With RPBE//rev-vdW-DF2, we obtain for the reaction NH<sub>3</sub>* + F* → NH<sub>2</sub>* + HF* on the Mo(110) surface an activation energy E<sub>a</sub> (reference: reactants adsorbed separately) of 0.96 eV. With rev-vdW-DF2, we obtain for the reaction Ru(dmbd)(CO)3* + O* → Ru(dmbd)(CO)2* + CO2* on Ru(0001) precovered with 7.5 O per nm² (1.59 nm² cell, dmbd: 2,3-dimethylbutadiene) (remark: this method missed its lab check on clean surfaces' barriers; an adsorbed state may be short-lived; the barrier may be too high, as the path starts above the reactants' lowest state; only an estimate, as no saddle converged) an activation energy E<sub>a</sub> (reference: reactants adsorbed separately) of 3.03 eV.